First-principles data

| Formula | Symmetry | Functional | Formation energy [eV/atom] |
|---|---|---|---|
| Be17Mo2 | R-3m, no. 166 | r2SCAN | -0.1 |
| V2CsSe2 | I4/mmm, no. 139 | r2SCAN+rVV10 | -1.0 |
| ZnBiLaO4 | P21/c, no. 14 | r2SCAN+rVV10 | -2.3 |
| InThMo2N5 | P21/m | r2SCAN+rVV10 | -0.8 |
| Sc3LuO6 | P1, no. 1 | r2SCAN | -3.8 |
| Ni2Ra2O5 | R32, no. 155 | r2SCAN+U | -1.7 |
| strontium hafnium sulfide | C2/m, no. 12 | r2SCAN+rVV10 | -1.9 |
| Sn5Ge4 | I-4m2, no. 119 | r2SCAN | 0.0 |
| Sr2ZnO6Se | P212121, no. 19 | r2SCAN | -2.0 |
| CoY2Se2F4 | P3m1, no. 156 | r2SCAN+rVV10 | -3.1 |
| Sn3Pd13Ni4 | Pmm2, no. 25 | r2SCAN | -0.3 |
| Bi2PdMn2 | P3m1, no. 156 | r2SCAN+rVV10 | -0.2 |
| LiV6OF23 | P1 | r2SCAN+U+rVV10 | -3.0 |
| AlSc2FeCoO7 | P63mc, no. 186 | r2SCAN+U | -2.9 |
| MoGd2O5 | C2/m, no. 12 | r2SCAN | -3.2 |
| In2Ca | Fd-3m, no. 227 | r2SCAN | -0.5 |